Simulation summary

Task: estimate the DFT (r2SCAN) result for Lu4S5 (space group I4/m, no. 87).
Answer: computed band-gap energy 0.00 eV